Computed values

PBEsol on r2SCAN+rVV10 geometries predicts that a free-standing (001) film of 6 cation layers cut from monoclinic (P21/c) HfO2 (with 2 × (O added as a peroxide) on each face per 26 Å² cell) (remark: not checked against measurements) has a surface formation energy (mean of both faces, relative to the crystal and free O2 at 0 K) of 1.92 J/m2, an E − E_ref (ref.: bulk monoclinic P21/c with isolated O2 at 0 K) of 525.3 meV per cation, a ΔE_rxn for bare film + O2 → surface peroxide, per O added (negative if exothermic) of 0.178 eV and an absolute vacuum-level difference between the two surfaces of 0.00 eV. PBEsol on r2SCAN+rVV10 geometries predicts that an unsupported (111) nanosheet comprising 5 cationic layers of orthorhombic Pbcn-Hf0.5Zr0.5O2 (indexed on a 4.9 × 5.7 × 5.2 Å cell, Hf and Zr in alternate planes, with 2 H2O taken up on each face per 48 Å² cell) (remark: the same calculation in r2SCAN+rVV10 missed its lab check) has a surface formation energy (mean of both faces, relative to the crystal and free H2O at 0 K) of 0.15 J/m2 and an average adsorption energy E_ads per H2O molecule, referenced to the clean slab (negative if favourable) of -1.734 eV. r2SCAN+rVV10 gives a freestanding (-111)-oriented monoclinic ZrO2 (P21/c) thin film with a thickness of 8 cation layers (in-plane lattice relaxed, with areas as cut, bare) (remark: not checked against measurements) a surface formation energy (mean of both faces) of 1.34 J/m2, an E − E(bulk monoclinic P21/c) of 232.5 meV per cation and an absolute vacuum-level difference between the two surfaces of 0.00 eV.